{"formula": "trigonal ScGe2GaTe5", "sg": "P3m1", "xc": "DFT (r2SCAN)", "density of states within about 0.2 eV of the Fermi level [states/eV per atom]": 0.367}
{"formula": "cubic Rb2TlFeF6", "sg": "Fm-3m", "xc": "PBE+U", "volume [Å³/atom]": 20}
{"formula": "monoclinic CdNiCl4", "sg": "C2/m", "xc": "DFT (LDA)", "energy of formation [eV/atom]": -1.1}
{"formula": "trigonal NbMoS2Se2", "sg": "P3m1", "case": "on the lattice of TiMoS2Se2", "xc": "optB88-vdW", "computed band gap [eV]": 0.0}